{"compound": "cubic AlGa3N4", "space_group": "P-43m", "method": "PBEsol+D3(BJ)-ATM", "⟨ε∞⟩": 5.506}